- calcium nickel nitride (CaNi5N4) in P4/mmm, #123: DFT (r2SCAN) magnetization M 0.00 μB/atom